DFT results

At the DFT-PBEsol level, orthorhombic Hf2GeN2O3 (space group Cmc21) (remark: doubtful: the cell and its end members may not have kept one structure) shows an energy of mixing from Hf3N2O3 and Ge3N2O3 in the Cmcm structure of 74.88 meV/atom.